Computed values

Ta-substituted 2H-MoS2 (P63/mmc, 3.12% of Mo replaced, N_Ta = 5.8×10²⁰ cm⁻³) (periodically doped bulk layered solid, neutral dopants, cell held at the pristine r2SCAN+rVV10 size and shape, no spin-orbit interaction) was studied in HSE06 on r²SCAN+rVV10 geometries (remark: not checked against measurements), where its energy of the conduction valley at K relative to the valley between Γ and K (undoped host) equals -0.001 eV and its change on doping in the energy of the conduction valley at K relative to the valley between Γ and K equals 0.011 eV.